DFT results

Within DFT-PBEsol, Sn$_2$SiGeO$_8$ (space group Pmmm) (under biaxial strain of -1% in the (001) plane) is found to have a computed bandgap energy of 1.24 eV.

Ba2SrSn3O9 (space group P-3m1) was studied in rigid-ion Morse (force field), where its min. optical phonon freq. at Γ (imag. as negative) equals 96.36 cm-1.